Simulation summary

compound; system; functional; remark; Arrhenius activation energy for molecular desorption (250 °C) [eV]; log10 of the pre-exponential factor for molecular desorption in s⁻¹ at 250 °C; log10(k_des/s⁻¹) for molecular desorption at 150 °C; log10(k_des/s⁻¹) for molecular desorption at 250 °C
OH-terminated amorphous SiO2 (4.1 OH nm⁻²); "tetraisopropoxohafnium adsorbed on a full inhibitor layer of (dimethylamino)trimethylsilane (bound by SiMe3(NMe2) + H* → SiC3H9* + C2H7N; 2.8 per nm²), less one molecule per cell,, 1.45 nm² of surface per supercell"; transition-state theory on r2SCAN+rVV10; "not checked against measurements; crowded by its periodic images; one patch of a glass that a learned potential made; the slab has a lower form; with estimated vibrations"; 0.78; 19.9; 10.6; 12.4